Q: What does rev-vdW-DF2 give for (CH3)3CNH adsorbed on N/Ti-terminated TiN(100) (remark: this method missed its lab check)?
A: The formation energy w.r.t. CH₄(g) + NH₃(g) + H₂(g) is 2.02 eV.